First-principles data

1. t-HfO2 (space group P42/nmc) co-doped with 12.5% Y and 6.25% Ge on cation sites plus 3.12% compensating V_O per O site, stress-free, one quasi-random Hf26Y4Ge2O62 cell: r²SCAN+rVV10 (remark: the tetragonal cell is distorted, and is tetragonal only on average) crystal density 9.576 g cm⁻³, effective polar phonon frequency 238 1/cm
2. wurtzite ZnO with Zr on 4.17% of the cation sites and compensating vacancies on 4.17% of the cation sites, stress-free, one quasi-random Zn44Zr2O48 cell: r²SCAN+rVV10 crystal density 5.644 g cm⁻³, effective polar phonon frequency normal to the c axis 388 1/cm, effective frequency of polar phonons polarised along c 344 1/cm
3. solid C16H48SeSi8 (SMILES C[Si](C)(C)[Si]1([Si](C)(C)C)[Se][Si]([Si](C)(C)C)([Si](C)(C)C)[Si](C)(C)[Si]1(C)C), molecular crystal, space group P2/c, 2 formula units per primitive cell: rev-vdW-DF2 calculated density 1.158 g cm⁻³, lattice parameter along the unique axis 8.552 Å
4. copper dialuminide (I4/mcm), randomly located boron interstitial defects (B_i), 6.2 per 100 lattice sites: PBEsol (remark: the interstitials may not be on their most stable site) crystal density 4.43 g cm⁻³, relative volume difference from the pristine crystal with the same number of sites (uncertain by 0.5 percentage points or more) 3.2 %
5. (La, P) co-doped monoclinic Hf0.5Zr0.5O2 (P21/c) with 3.12% La and 3.12% P on the cation sites, stress-free, one quasi-random Hf15Zr15LaPO64 cell: r²SCAN+rVV10 crystal density 7.729 g cm⁻³, effective polar phonon frequency 334 1/cm
6. Ni2Al3 (P-3m1), randomly distributed substitutional Cl on Ni sites, 6.0 per 100 lattice sites, or 15% of the Ni sites: PBEsol (remark: the lattice partly rebuilt itself on relaxing) crystal density 4.43 g cm⁻³, relative volume difference from the pristine crystal with the same number of sites (uncertain by 0.5 percentage points or more) 6.5 %
7. solid Cr(C8H13O3)3 (C8H13O3 has SMILES CC([O-])=CC(=O)OC(C)(C)C), molecular crystal, space group P21/c, 4 formula units per primitive cell, hypothetical packing copied from the Fe analogue: rev-vdW-DF2 calculated density 1.339 g cm⁻³, lattice parameter along the unique axis 15.957 Å
8. molybdenum (Im-3m), randomly distributed substitutional Ge on Mo sites, 6.0 per 100 lattice sites: PBEsol crystal density 10.4 g cm⁻³, relative volume difference from the pristine crystal with the same number of sites (uncertain by 0.5 percentage points or more) -0.5 %
9. w-ZnS:Mg with Mg at 4.17% of cation sites, stress-free, one quasi-random Zn46Mg2S48 cell: r²SCAN+rVV10 crystal density 4.077 g cm⁻³, effective polar phonon frequency normal to the c axis 284 1/cm, effective frequency of polar phonons polarised along c 280 1/cm
10. solid Pd(C11H5F6N2)(acac) (C11H5F6N2 has SMILES FC(F)(F)c1cc(C(F)(F)F)c(-c2ccccn2)[n-]1), molecular crystal, space group P-1, 2 formula units per primitive cell: rev-vdW-DF2 calculated density 1.945 g cm⁻³, lowest zone-centre optical phonon wavenumber 17 1/cm
11. Al2La (Fd-3m), randomly distributed substitutional La on Al sites, 5.9 per 100 lattice sites, or 9% of the Al sites: PBEsol (remark: from only two cells) crystal density 5.09 g cm⁻³, relative volume difference from the pristine crystal with the same number of sites (uncertain by 0.5 percentage points or more) 5.9 %
12. Ru (P63/mmc), randomly placed Ag atoms on Ru sites, 3.1 per 100 lattice sites: PBEsol crystal density 12.6 g cm⁻³, relative volume difference from the pristine crystal with the same number of sites (uncertain by 0.5 percentage points or more) 0.6 %
13. N,F-codoped polar orthorhombic Hf0.5Zr0.5O2 (Pca2_1) with N on 3.12% and F on 3.12% of the anion sites, stress-free, one quasi-random Hf16Zr16O60N2F2 cell: r²SCAN+rVV10 crystal density 8.236 g cm⁻³, effective polar phonon frequency 312 1/cm
14. (Sc, W) co-doped monoclinic HfO2 (P21/c) with 12.5% Sc and 6.25% W on the cation sites, stress-free, one quasi-random Hf26Sc4W2O64 cell: r²SCAN+rVV10 crystal density 9.510 g cm⁻³, effective polar phonon frequency 342 1/cm
15. (Sc, W) co-doped monoclinic ZrO2 (P21/c) with 6.25% Sc and 3.12% W on the cation sites, stress-free, one quasi-random Zr29Sc2WO64 cell: r²SCAN+rVV10 crystal density 5.877 g cm⁻³, effective polar phonon frequency 347 1/cm
16. aluminum (Fm-3m), randomly distributed substitutional Mo on Al sites, 5.8 per 100 lattice sites: PBEsol crystal density 3.23 g cm⁻³, relative volume difference from the pristine crystal with the same number of sites (uncertain by 0.5 percentage points or more) -1.8 %